Simulation summary

With r²SCAN, we obtain for a (10-10) slab of NiAs-type NiPo (14.4 Å thin film) a vacuum work function of 4.40 eV.